The vacancy-N pair (V$_\text{Te}$–N$_\text{Te}$) in cubic ZnTe (charge +1, Cs symmetry, local vibrational mode: the highest of 6 found about its light atoms, mainly a stretch of Zn-N) was studied in HSE06 at r2SCAN's lattice (remark: the structure may be metastable in r2SCAN; further local modes may be missing), where its harmonic wavenumber (64-site cell, one k-point) equals 581 cm-1. the conversion of adsorbed CH$_{3}$N(CH)CH$_{2}$CH(CH$_{3}$)O and adsorbed oxygen into adsorbed CH$_{3}$N(C)CH$_{2}$CH(CH$_{3}$)O and adsorbed OH on Ni(111) was studied in harmonic transition-state theory on RPBE//rev-vdW-DF2 (remark: only an estimate, as no saddle converged), where its log10 of the forward rate constant in s⁻¹ (200 °C, per site at unit coverages) equals 6.4, its log10 of the forward rate constant in s⁻¹ (300 °C, per site at unit coverages) equals 7.7, its log10 of the forward rate constant in s⁻¹ (400 °C, per site at unit coverages) equals 8.6 and its log10 of the backward rate constant in s⁻¹ (300 °C, per site at unit coverages) equals 3.0. Within r2SCAN with half a core hole, an O atom (neighbours Ga at 1.88 Å (which has 5 O), In at 2.16 Å (5 O), In at 2.20 Å (5 O), Ga at 2.20 Å (5 O); 1.39 Å from the defect) at an O vacancy (charge 0; the missing O was bonded to 2 In and 2 Ga; nearest metals In at 1.8 Å, Ga at 2.1 Å, Ga at 2.1 Å, In at 2.6 Å and Ga at 3.3 Å) in amorphous indium gallium oxide with an atomic In:Ga ratio of 1:2 (broadening of 1 eV, energy axis shifted so the ZnO peak matches experiment) (remark: such values missed their lab check; a learned potential made the glass) is found to have an onset of the O K-edge absorption (where the cross-section reaches 0.25 Mb) of 531.92 eV, a centroid of the O K-edge absorption (over 528 to 548 eV) of 538.57 eV, a peak energy of the O K-edge absorption (1st of 2 peaks) of 534.9 eV and a peak energy of the O K-edge absorption (2nd of 2 peaks) of 539.8 eV. Within PBEsol ΔSCF on r2SCAN+rVV10 geometries, an O atom (bonded to C and Si) of intact adsorbed Si(OEt)4 on bare monoclinic HfO2(-111) (coverage 0.76 per nm²) (remark: its lab check passed, but had no case like this) is found to have a core-level O 1s binding energy (from the vacuum level of the adsorbate-free surface, calibrated to one measured line) of 537.45 eV and a core-level O 1s binding-energy shift (relative to the substrate's own line) of 1.80 eV. Within TASK, a Si vacancy near the interface of Hf0.5Zr0.5O2/SiO2 on Si(001) (7.2 Å into the Si from interface 1, the upper (001) face of Si against SiO2, at a site bonded to 4 Si) (remark: one site in one model; a nearby site is lower; a lower state of another sort isn't counted; the defect moves or rebonds away from this site; the same calculation in HSE06 missed its lab check) is found to have a transition level above valence band of Si (0/-1) of 0.39 eV. C on N's site with added H near the interface of pseudomorphic Al0.25Ga0.75N on GaN(0001) (4.2 Å deep in GaN, interface 1, Ga-face (0001) GaN/Al$_{0.25}$Ga$_{0.75}$N) was studied in HSE06 hybrid DFT (remark: one site in one model), where its net spin moment (charge state 0) equals 0.00 μB. a shorted capacitor of wurtzite Al0.67Sc0.33N (0001) between Mo(110) electrodes (8 cation planes thick, ordered alloy with zigzag chains of the rarer cation, bcc Mo strained to fit the film, single domain, with Si in place of all the outermost cations at its top interface, polarized toward the top interface, at the interface that the polarization points toward) was studied in r2SCAN+rVV10 (remark: not checked against measurements; the film reconstructed here), where its areal density of contacts from the film's Si to the electrode's Mo equals 26.5 per nm², its shortest length of contacts from the film's Si to the electrode's Mo equals 2.45 Å, its mean length of contacts from the film's Si to the electrode's Mo equals 2.70 Å, its areal density of contacts from the film's N to the electrode's Mo equals 1.2 per nm², its shortest length of contacts from the film's N to the electrode's Mo equals 2.62 Å and its mean length of contacts from the film's N to the electrode's Mo equals 2.62 Å. An O atom (bonded to 3 In and 1 Zn; 3.41 Å from the defect) at interstitial H (charge -1; as a hydroxyl; nearest metals In at 2.6 Å, In at 2.6 Å, In at 2.7 Å, Zn at 2.9 Å and In at 2.9 Å) in amorphous indium zinc oxide with an atomic In:Zn ratio of 5:1 was studied in HSE06 on r2SCAN geometries (remark: such values missed their lab check; a learned potential made the glass; it may ionize in a larger cell; metals trap two of the electrons, and in HSE06 such forms are almost never as stable as charge +1; includes a lasting rearrangement of the glass), where its quadrupole coupling C_Q of ¹⁷O equals 3.13 MHz. the reaction Ru(cyclo[CH2CHCHCHCHCH])(CO)3* → Ru(CO)3* + cyclo[CH2CHCHCHCHCH]* on Ru(10-15) was studied in harmonic transition-state theory on rev-vdW-DF2 (remark: this method missed its lab check on barriers; an adsorbate's ring lies on the surface, and has nearly left its metal), where its log10 of the forward rate constant in s⁻¹ (200 °C) equals 9.3, its log10 of the forward rate constant in s⁻¹ (300 °C) equals 10.0 and its log10 of the forward rate constant in s⁻¹ (400 °C) equals 10.5. a free-standing ZrO$_{2}$ slab (parent phase: polar orthorhombic Pca21, orientation: (010), cation layers: 6) (polar axis: c, adsorbates: none) was studied in r2SCAN on r2SCAN+rVV10 geometries (remark: not checked against measurements; it may have no barrier to the lower form; only metastable), where its surface energy (mean of both faces) equals 1.86 J/m², its energy relative to the bulk monoclinic (P21/c) phase equals 569.4 meV per cation and its magnitude of the difference between its faces' vacuum levels equals 0.00 eV. The N-Al pair (N$_\text{i}$–Al$_\text{Ga}$) in wurtzite GaN (P6$_{3}$mc) (charge +2, C1 symmetry, local vibrational mode: the 7th highest of 8, in a phonon gap) was studied in r2SCAN meta-GGA (remark: its lab check passed, but had no case like this), where its harmonic wavenumber equals 400 cm-1 and its harmonic wavenumber (¹⁵N in place of ¹⁴N at the defect's N) equals 399 cm-1. Within DFT (PBEsol), BP (F$\bar{4}$3m) (shear plane (111), shear direction [11$\bar{2}$], remaining stresses zero) is found to have a true shear stress (at 42% shear strain) of 25.5 GPa, a true shear stress (at 45.5% shear strain) of 26.1 GPa, a true shear stress (at 49% shear strain) of 26.2 GPa, a true shear stress (at 50.7% shear strain) of 26.0 GPa and a true shear stress (at 52.5% shear strain) of 21.7 GPa.